Calculated properties

r²SCAN predicts that Pd13Si2(111) [#2] has a surface energy per unit area of 1.5 J/m2.

r2SCAN+U predicts that a B interstitial in Ni12La18O41 [#8] (remark: may include the filling of a band) has a B binding energy (one added atom) of 2.40 eV.

r2SCAN+rVV10 predicts that BiHgP(01-12) [#156] (remark: perhaps lowered by a distortion) has a surface energy per unit area of 0.5 J/m2.

r²SCAN gives AlZnNa2F7 [#74] a magnetic moment of 0.0 μB/atom.

r²SCAN predicts that Sc4TcGa [P21/m] has a B0 of 81 GPa.

HSE gives Ti20ZrPt3Ba24O72 [#156] a calculated energy gap of 3.5 eV.

r²SCAN gives Cu8Si [#139] an average volume per atom of 12 Å³ per atom.

r²SCAN gives RuInO4(20-1) [#14] a surface energy per unit area of 1.3 J/m2.

r2SCAN+U predicts that MoCu2O4 [#70] has a ρ of 4.19 g/cc and an energy above the convex hull of competing phases of 76 meV per atom.

r²SCAN predicts that a neutral S vacancy in Ag2KSbS4 [#121] has a total magnetic moment change ΔM upon vacancy formation of 0.00 μ_B.

r²SCAN gives Ni4La3P4 [#71] a formation energy per atom of -1.2 eV/atom.

r²SCAN gives Ta2CoAl3 [R-3m] an average volume per atom of 15 Å³ per atom.